DFT results

With GGA-PBEsol, we obtain for Hf3TaAl2 (P-3m1) a volume of 18.6 Å³/atom.
Calculations on Nb4Mo3Pt (Pmmm) (+1.5% equibiaxial strain in (001)) with HSE06 hybrid DFT yield a volume of 16.7 Å³/atom.